Formula & Symmetry & Case & Functional & Remark & Result \\
\hline
Sc$_{6}$Mg$_{2}$O & Fm-3m, #225 & - & rev-vdW-DF2 & - & calculated band gap 0.00 eV \\
SbNO2F6 & Cmmm & at 8 GPa & rev-vdW-DF2 & - & calculated band gap 3.66 eV \\
Au$_{3}$Ir & Pm-3m, #221 & - & LDA & - & bulk modulus 244 GPa \\
Ir$_{3}$CoGe$_{2}$ & P-6m2, #187 & at 8 GPa & PET-OMAD-S (machine-learned potential) & - & volume 13.1 Å³/atom \\
triclinic ordered HgS0.25Se0.25Te0.5 & P1 & - & r2SCAN & doubtful & formation energy -0.19 eV/atom \\
double perovskite strontium aluminum tantalate & Fm-3m, #225 & +1% biaxial strain in the (110) plane & vdW-DF3-opt2 & - & electron effective mass 0.83 m_e \\
Cu$_{3}$CoMo$_{4}$Nb$_{4}$Ti$_{4}$ & P-43m, #215 & - & MACE-MPA-0 (machine-learned potential) & - & formation energy -0.06 eV/atom \\
Ru$_{2}$TaZrBa$_{4}$O$_{12}$ & R-3m, #166 & -0.5% biaxial strain in the (0001) plane & PBEsol & doubtful: the average over energy may be far from the value at the Fermi level itself, and can even change the other way & density of states within about 0.4 eV of the Fermi level 0.299 states/eV per atom; spin polarisation near the Fermi level -61.80 % \\